K3TlNp2Se6 (C2/m); r²SCAN+rVV10; conduction-band effective mass along b 6.6 m_e; effective mass m<sub>n</sub>* for electrons 19° away from [101] 42 m_e
CsRb2Bi2Br9 (P-3m1); r²SCAN+rVV10; electron eff. mass (ab plane) 0.34 m_e; electron mass parallel to the c-axis 0.63 m_e